Calculated properties

crystal; case; theory; remark; result
bare Mo(110); "reaction [C4H9S]* + MoCp2H2 → H* + [C4H9S]MoH(C5H5)2* (MoCp2H2 = bis(cyclopentadienyl)dihydridomolybdenum) at a full inhibitor layer of butanethiol (bound by BuSH → C4H9S* + ½ H2; 5.9 per nm²), less one molecule per cell,, 1.54 nm² cell"; optB88-vdW//r2SCAN+rVV10; "not checked against measurements; the top may be a constrained point on the way into the layer"; transition-state energy relative to the separated reactants 0.22 eV
model Ru native oxide: disordered RuO₂ overlayer on Ru(0001), 3.8 OH per nm²; reaction RuO4 → RuO3* + O*, 1.57 nm² periodic slab model; optB88-vdW//r2SCAN+rVV10; "r2SCAN+rVV10 missed its lab check on barriers; its electronic state is in doubt; one patch of a glass that a learned potential made"; transition-state energy relative to the separated reactants -1.20 eV
amorphous Al3O3N; reaction Al-N + H2O → Al-OH + H-N of one molecule with one Al-N bond, at one 1.78 Å bond picked as typical, with the attacked Al bonded to 2 O and 2 N, and the leaving N to 4 Al at angles of 94°, 110° and 116° to the bond; PBE0-D3(BJ) on r2SCAN+rVV10 geometries; "barely checked against measurements; a learned potential made the glass; other bonds change too; probably about 0.2 eV too low, to judge by coupled cluster on molecules; the search is unsure in glasses with a metal; the attacked bond doesn't fully break; a higher saddle may lie on the way"; "ΔE‡ (relative to the separated gas molecule and glass) 1.49 eV; ΔE‡ relative to the molecule's lowest minimum beside the bond 1.15 eV"
bare W(110); "reaction [C2H3O2]* + Ru(EtCp)2 → EtCp* + [C2H3O2]Ru(EtCp)* (Ru(EtCp)2 = bis(ethylcyclopentadienyl)ruthenium) at a full inhibitor layer of acetic acid (bound by AcOH → C2H3O2* + ½ H2; 7.4 per nm²), less one molecule per cell,, 1.48 nm² cell"; r2SCAN+rVV10; "not checked against measurements; from a constrained structure, not a true saddle"; "transition-state energy relative to the separated reactants 6.33 eV; Ea from the adsorbed state 6.79 eV"
hydroxylated (0001) face of hexagonal wurtzite ZnO with OH in bridging positions at 5.6 groups per nm²; reaction O-H* + HfCl4 → O-HfCl3* + HCl, 1.08 nm² periodic slab model; optB88-vdW//r2SCAN+rVV10; "r2SCAN+rVV10 missed its lab check on barriers; other bonds change too; the polar slab has an unscreened field"; "transition-state energy relative to the separated reactants -2.60 eV; maximum activation energy from any minimum along the reaction path 1.36 eV"
methyl-terminated OSG (SiCOH) with Me/Si ≈ 0.67 (Si₂₇C₁₈O₄₅H₅₄ cell); reaction Si-O + HF → Si-F + H-O of one molecule with one Si-O bond, representative scissile bond of 1.63 Å, attacked Si center bearing 3 O and 1 C, departing O 2-fold coordinated by Si with a bond angle of 148°; r2SCAN+rVV10; "barely checked against measurements; the glass is a bond-switching model; probably about 0.2 eV too low, to judge by coupled cluster on molecules; the highest of 2 saddles"; "ΔE‡ (relative to the separated gas molecule and glass) 0.88 eV; ΔE‡ relative to the molecule's lowest minimum beside the bond 0.66 eV"
Ru(0001) (clean surface); "reaction MoCl5 → MoCl4* + Cl* at a full inhibitor layer of bis(dimethylamino)dimethylsilane (bound by SiMe2(NMe2)2 → SiC6H17N2* + ½ H2; 1.9 per nm²), less one molecule per cell,, 1.57 nm² periodic slab model"; rev-vdW-DF2//r2SCAN+rVV10; not checked against measurements; "transition-state energy relative to the separated reactants -5.25 eV; Ea from the adsorbed state 0.11 eV; inhibitor-induced shift in transition-state energy (inhibited minus uninhibited surface, each at its best site) -0.17 eV; ΔE_rxn (separated reactants → adsorbed products) -5.57 eV"
bare Cu(111); "reaction [C6H5S]* + Hf(NMe2)4 → NMe2* + [C6H5S]Hf(NMe2)3 (Hf(NMe2)4 = tetrakis(dimethylamido)hafnium) at a full inhibitor layer of benzenethiol (bound by PhSH → C6H5S* + ½ H2; 5.4 per nm²), less one molecule per cell,, 1.48 nm² cell"; r2SCAN+rVV10; "not checked against measurements; a higher saddle may lie on the way; an inhibitor lifts off the surface, over an unknown barrier; from a constrained structure, not a true saddle"; "transition-state energy relative to the separated reactants 1.72 eV; Ea from the adsorbed state 2.38 eV"
Si₂₈B₆P₄O₇₅ glass (a borophosphosilicate with Si, B and P in the atomic proportions 14:3:2); reaction P=O + H2O → P(OH)-OH of one molecule with one P=O bond, at one 1.46 Å bond picked for a low product, with the attacked P bonded to 4 O, and the double bond's O to 1 P; r2SCAN on r2SCAN+rVV10 geometries; "barely checked against measurements; the glass is a bond-switching model; probably about 0.2 eV too low, to judge by coupled cluster on molecules"; ΔE‡ (relative to the separated gas molecule and glass) 1.61 eV
amorphous HfO₂ with 6.7×10¹⁴ OH/cm²; "reaction Hf(NEtMe)4 → HfC12H32N4(H)* (in which the surface's O-H bond parts, with what it took from the surface in brackets; Hf(NEtMe)4 = tetrakis(ethylmethylamido)hafnium) at a full inhibitor layer of bis(dimethylamino)dimethylsilane (bound by SiMe2(NMe2)2 + H* → SiC4H12N* + C2H7N; 1.7 per nm²), 1.19 nm² periodic slab model"; rev-vdW-DF2//r2SCAN+rVV10; "not checked against measurements; one patch of a glass that a learned potential made"; "transition-state energy relative to the separated reactants -0.22 eV; Ea from the adsorbed state 0.63 eV; inhibitor-induced shift in transition-state energy (inhibited minus uninhibited surface, each at its best site) 1.01 eV"
amorphous SiO₂ with 4.1×10¹⁴ OH/cm²; "reaction O-H* + Ru(EtCp)2 → O-Ru(EtCp)* + EtCpH (Ru(EtCp)2 = bis(ethylcyclopentadienyl)ruthenium) at a full inhibitor layer of tris(dimethylamino)(methyl)silane (bound by SiMe(NMe2)3 + H* → SiC5H15N2* + C2H7N; 1.4 per nm²), 1.45 nm² periodic slab model"; HSE06-D3(BJ)//r2SCAN+rVV10; "not checked against measurements; one patch of a glass that a learned potential made; the slab has a lower form"; "transition-state energy relative to the separated reactants 1.80 eV; Ea from the adsorbed state 2.76 eV; ΔE_rxn (separated reactants → adsorbed products) 0.89 eV; ΔEr for non-interacting reactants going to non-interacting products 2.26 eV"
amorphous Ta₂O₅ with 4.7×10¹⁴ OH/cm²; "reaction [C2H5O]* + Ru(tmm)(CO)3 → [C2H5O]Ru(tmm)(CO)2* + CO (Ru(tmm)(CO)3 = tricarbonyl(trimethylenemethane)ruthenium) at a full inhibitor layer of ethanol (bound by EtOH + OH* → C2H5O* + H2O; 4.7 per nm²), less one molecule per cell,, 1.27 nm² periodic slab model"; optB88-vdW//r2SCAN+rVV10; "not checked against measurements; an unconfirmed saddle; one patch of a glass that a learned potential made; the slab has a lower form"; "transition-state energy relative to the separated reactants 1.00 eV; Ea from the adsorbed state 1.80 eV"
amorphous Si₃N₄ with 4.3×10¹⁴ cm⁻² NH₂ and 4.3×10¹⁴ cm⁻² NH; "reaction Mo(CO)6 → MoC6O6(NH2)* (in which the surface's Si-N bond parts, with what it took from the surface in brackets) at a full inhibitor layer of trichloro(propyl)silane (bound by Si(nPr)Cl3 + H* → SiC3H7Cl2* + HCl; 2.6 per nm²), less one molecule per cell,, 1.16 nm² periodic slab model"; optB88-vdW//r2SCAN+rVV10; "not checked against measurements; from a constrained structure, not a true saddle; its edge-sharing tetrahedra may be unusually reactive; one patch of a glass that a learned potential made; the slab has a lower form"; "transition-state energy relative to the separated reactants 1.45 eV; Ea from the adsorbed state 2.12 eV; inhibitor-induced shift in transition-state energy (inhibited minus uninhibited surface, each at its best site) 0.55 eV"
amorphous Si₄₀C₄₄H₆₀ (SiC:H, [H] = 42 at.%); reaction Si-H + HCl → Si-Cl + H2 of one molecule with one Si-H bond, at one 1.49 Å bond picked for a low transition state and for a low product, with the attacked Si bonded to 1 H and 3 C, and the leaving H to 1 Si; r2SCAN on r2SCAN+rVV10 geometries; "barely checked against measurements; the glass is a bond-switching model; probably about 0.2 eV too low, to judge by coupled cluster on molecules"; "ΔE‡ (relative to the separated gas molecule and glass) 0.99 eV; ΔE‡ relative to the molecule's lowest minimum beside the bond 0.65 eV"
clean TiN(100); "reaction [C2H2N3]* + Ru(EtCp)2 → EtCp* + [C2H2N3]Ru(EtCp)* (Ru(EtCp)2 = bis(ethylcyclopentadienyl)ruthenium) at a full inhibitor layer of 1,2,4-triazole (bound by triazole → C2H2N3* + ½ H2; 5.6 per nm²), less one molecule per cell,, 1.78 nm² periodic slab model"; optB88-vdW//r2SCAN+rVV10; "not checked against measurements; a lower path may exist; from a constrained structure, not a true saddle"; "transition-state energy relative to the separated reactants 4.65 eV; Ea from the adsorbed state 5.81 eV"
amorphous hydrogenated silicon nitride (SiN:H) with 20 atomic percent hydrogen (simulation cell Si₄₄N₆₂H₂₆); reaction Si-N + H2O → Si-OH + H-N of one molecule with one Si-N bond, for one representative 1.71 Å Si–N bond, attacked Si coordinated by 4 N, leaving N by 3 Si, at 111° and 131° to the breaking bond; r2SCAN on r2SCAN+rVV10 geometries; "barely checked against measurements; the glass is a bond-switching model; other bonds change too; probably about 0.2 eV too low, to judge by coupled cluster on molecules; the attacked bond doesn't fully break"; "ΔE‡ (relative to the separated gas molecule and glass) 2.18 eV; ΔE‡ relative to the molecule's lowest minimum beside the bond 1.53 eV"